At the r²SCAN level, Cu$_{11}$Ga$_{9}$ (C2/m, no. 12) shows a 3d-projected electron count per Cu site in the occupied bands of 9.7, a barycentre of the filled part of the Cu 3d band referenced to the Fermi energy of -3.76 eV, a 4s-projected electron count per Ga site in the occupied bands of 1.2, a barycentre of the filled part of the Ga 4s band referenced to the Fermi energy of -6.81 eV, a 4p-projected electron count per Ga site in the occupied bands of 2.4 and a barycentre of the filled part of the Ga 4p band referenced to the Fermi energy of -4.02 eV.
At the r²SCAN level, ScPdAg$_{2}$ (Pmmn, no. 59) shows a Sc-site V$_{zz}$ of -1.76 ×10²¹ V/m², an asymmetry parameter η of the Sc EFG tensor of 0.79, an abs(C$_{Q}$) for Sc of 9.39 MHz, a highest NQR transition frequency for Sc of 1.88 MHz, a Pd-site V$_{zz}$ of 14.6 ×10²¹ V/m² and an asymmetry parameter η of the Pd EFG tensor of 0.46.
At the r²SCAN level, La$_{2}$RhGe$_{2}$ (C2/m, no. 12) shows an interband imaginary permittivity ε″ at 0.5 eV of 42, an interband imaginary permittivity ε″ at 0.75 eV of 35, an interband imaginary permittivity ε″ at 1 eV of 25, an interband imaginary permittivity ε″ at 1.25 eV of 18, an interband imaginary permittivity ε″ at 1.5 eV of 19 and an interband imaginary permittivity ε″ at 2 eV of 16.
According to r2SCAN shifted to the HSE06 gap, Ca$_{2}$BeGe$_{2}$O$_{7}$ (P$\bar{4}$2$_{1}$m, no. 113) has a RI (long-wavelength limit) of 1.73, an ε$_{∞}$ of 3.01, an index of refraction at 589 nm of 1.75, a Δn (long-wavelength limit) of 0.045, a birefringence at 589 nm of 0.046 and an Abbe value of 53.
According to r²SCAN, Ca$_{2}$Al$_{3}$Sn (R$\bar{3}$m, no. 166) has a color coordinate L* of 81, an a* of 2, a CIE b* of 3 and a C* (CIELAB color) of 3.
At the r2SCAN+U level, Ba$_{2}$Co(SeO$_{3}$)$_{2}$Cl$_{2}$ (Pnnm, no. 58) shows a 5p-projected electron count per Ba site in the occupied bands of 6.0, a Ba 5p-band center vs. VBM (occupied states) of -10.81 eV, a 3d-projected electron count per Co site in the occupied bands of 7.2, a Co 3d-band center vs. VBM (occupied states) of -2.28 eV, a 4p-projected electron count per Se site in the occupied bands of 2.1 and a Se 4p-band center vs. VBM (occupied states) of -4.96 eV.
According to r²SCAN, CaPt$_{2}$Ga$_{2}$ (I4/mmm, no. 139) has a mean atomic volume of 18.4 A^3/atom.
According to r²SCAN, K$_{2}$PuHfS$_{4}$ (P2/m, no. 10) has a magnetization M of 0.00 μ_B/atom.
According to r2SCAN+rVV10, Mg$_{2}$AuInSe$_{4}$ (I$\bar{4}$2m, no. 121) has a m$_{e}$* (∥ ab) of 0.13 m_0 and a conduction-band effective mass along c of 0.16 m_0.
According to r²SCAN, MnNi$_{4}$Zn (P$\bar{1}$, no. 2) has a ΔE$_{f}$ of -0.12 eV per atom.
At the r2SCAN+U level, FeSnF$_{6}$ (C2/m, no. 12) shows a mean Bader atomic volume of iron of 9.6 Å3, a mean Bader atomic volume of tin of 9.2 Å3 and a mean Bader atomic volume of fluorine of 16.0 Å3.
At the r2SCAN+rVV10 level, Ag8Se6S (Pm-3) shows a ⟨q$_{Bader}$⟩(Ag) of 0.34 e, a ⟨q$_{Bader}$⟩(Se) of -0.33 e and a ⟨q$_{Bader}$⟩(S) of -0.76 e.
According to r2SCAN shifted to the HSE06 gap, La$_{2}$YRhO$_{6}$ (P2$_{1}$/c, no. 14) has a RI (long-wavelength limit) of 2.16, an ε$_{∞}$ of 4.65, an index of refraction at 589 nm of 2.21, a Δn (long-wavelength limit) of 0.032, a birefringence at 589 nm of 0.035 and an Abbe value of 30.
At the HSE level, pentlandite-type Co$_{9}$Se$_{8}$ shows a calculated minimum direct energy gap of 0.30 eV.
According to r2SCAN+U+rVV10, K$_{2}$PbCuCl$_{6}$ (P2$_{1}$/c, no. 14) has a K-site V$_{zz}$ of -0.66 ×10²¹ V/m², an asymmetry parameter η of the K EFG tensor of 0.61, an abs(C$_{Q}$) for K of 0.956 MHz, a highest NQR transition frequency for K of 0.506 MHz, a Pb-site V$_{zz}$ of -11.0 ×10²¹ V/m² and an asymmetry parameter η of the Pb EFG tensor of 0.88.
At the r2SCAN+rVV10 level, NaTlPuBr$_{6}$ (P$\bar{3}$1c, no. 163) shows a magnetization M of 0.44 μ_B/atom.